Computed values

We ran hybrid DFT (HSE06) on Li on Zr's site in monoclinic ZrO2 (space group P21/c) (charge -2, spin 1/2, about C1 symmetry, nucleus: Zr with 7 O at 2.05 to 2.25 Å, 2.23 Å from the atom with the most spin) (remark: this charge is never the stable one; the isotropic part is numerically unsure by about 3 MHz; the isotropic part lacks core polarization) and found that its a_iso(⁹¹Zr) is 10.7 MHz. We ran hybrid DFT (HSE06) on the C_O–Ga_Hf complex in ordered Hf0.5Zr0.5O2 (space group Pc) (polar orthorhombic phase, Hf and Zr in alternate (001) planes, charge 0, spin 1/2, on the O site with 2 Hf and 1 Zr at a mean 2.11 Å, about C1 symmetry, nucleus: Zr with 7 O at 2.08 to 2.24 Å, 3.1 Å from the atom with the most spin) (remark: this charge is never the stable one; the isotropic part is numerically unsure by about 3 MHz; the isotropic part lacks core polarization) and found that its a_iso(⁹¹Zr) is -15.1 MHz.